| Compound | System | Theory | Remark | Mean bulk-based ionization potential (IP) of the top and bottom surfaces [eV] |
|---|---|---|---|---|
| vacuum-separated Hf0.5Zr0.5O2 (110) slab containing 10 cation planes and constructed from the non-centrosymmetric orthorhombic structure (space group Pca2_1) | [001] polar axis, Hf and Zr on alternating atomic planes, pristine surfaces | one-shot HSE06 on r2SCAN+rVV10 orbitals and geometries | this method missed its lab check; the k-mesh can miss a band edge | 6.91 |
| unsupported 6-cation-layer ZrO2 (010) slab cleaved from the monoclinic P21/c phase | bare 1×2 slab | HSE06 on r2SCAN+rVV10 geometries | this method missed its lab check; the k-mesh can miss a band edge | 8.82 |
| cubic-derived (Fm-3m) HfO2 (111) film with 5 layers of metal ions and vacuum on both sides | at +1.5% biaxial strain, bare, held to its symmetry | r2SCAN+rVV10 | the same calculation in HSE06 missed its lab check; keeps its phase only while its symmetry is held; the k-mesh can miss a band edge | 7.07 |
| a free-standing (01-11) film of 6 cation layers cut from hexagonal (P-3m1) La2O3 | indexed on a 3.9 × 3.9 × 6.1 Å cell, 2×1 cell, with 1 NH3 taken up on each face per 55 Å² cell | one-shot HSE06 on r2SCAN+rVV10 orbitals and geometries | this method missed its lab check; sensitive to the arrangement of H; the k-mesh can miss a band edge | 5.89 |